DFT results

Zn7S2Se2Te3 (space group C2/m, no. 12) | r²SCAN | calculated band gap 0.0 eV
Au7Ti5 (space group C2/m, no. 12) | MACE-MPA-0 (machine-learned potential) | bulk elastic modulus 142 GPa